According to DFT (PBEsol), AsW (I41md) has a density of 13.40 g/cm³, a mean distance to the nearest neighbour of 2.546 Å, a lattice constant a of 3.346 Å, a lattice constant c of 11.46 Å and a mean distance from the W site to its 6 nearest neighbours of 2.547 Å. At the optB88-vdW level, ordered ZrS1.5Se0.5 (P3m1) (using the Mo2S3Se cell parameters) shows a density of states within about 0.2 eV of the Fermi level of 0.502 states/eV per atom. According to optB88-vdW, AgCd2CCl (Imma) (Ima2 order) (remark: doubtful: it includes the strain energy of another functional's geometry) has an energy relative to the P4mm order of -6.366 meV/atom. According to GW (G₀W₀@PBE), AlCl3 (C2/m) (uniaxial [010] strain of -0.5%) has a computed smallest direct gap of 7.947 eV. According to PBE+D3(BJ), P5Zr (Cmcm) has a volume of 16.2 Å³/atom. At the MACE-MPA-0 (machine-learned potential) level, Cd2HgS2Se (P3m1) shows a shear modulus (Hill average) of 12.85 GPa, a Young's modulus (Hill average) of 35.25 GPa, an elastic constant C11 of 68.08 GPa, an elastic constant C12 of 36.22 GPa, an elastic constant C13 of 32.32 GPa and an elastic constant C33 of 73.30 GPa. At the PET-OMAD-S (machine-learned potential) level, ordered AlP0.875As0.125 (Cm) (+1% (010) biaxial strain) shows an energy relative to the unstrained cell of 1.860 meV/atom and a mean in-plane stress, positive in tension of 1.412 GPa. According to DFT (PBE), Si3Ti3V2 (P63/mcm) (+3% (10-10) biaxial strain) has a volume of 15.0 Å³/atom.